Within DFT-r2SCAN, a monoclinic MgPbS$_{2}$(100) slab (C2/m) (film 22.5 angstroms in thickness) is found to have an electron affinity (EA) of 2.9 eV.
Within DFT-HSE06, a tetragonal TbAgTe$_{2}$(001) slab (P-42$_{1}$m) (film 9.4 angstroms in thickness) (remark: not the ground state) is found to have an electron affinity (EA) of 3.5 eV.
Within DFT-PBEsol, the (100) surface of Rb2CdF2Cl2 (I4/mmm) (6.9 Å film) is found to have an electron affinity (EA) of 2.4 eV.
A sheet of Al2Te5 (C2/m) (3 layers) was studied in rVV10, where its electron affinity (EA) equals 4.0 eV.
The (11-20) surface of Ba2AuP (R-3m) (18.5 Å film) was studied in DFT-PBEsol, where its electron affinity (EA) equals 2.9 eV.
Within HSE12, a trigonal BaVRuO$_{6}$(11-20) slab (P312) (film 7.7 angstroms in thickness) (remark: not the ground state) is found to have an electron affinity (EA) of 4.1 eV.
Within HLE17, a trigonal Al$_{4}$N$_{2}$PAs(11-20) slab (P3m1) (film 5.3 angstroms in thickness) is found to have an electron affinity (EA) of 4.3 eV.
a monoclinic KNO$_{2}$(010) slab (P2$_{1}$/c) (film 14.3 angstroms in thickness) was studied in DFT (LDA), where its electron affinity (EA) equals 3.0 eV.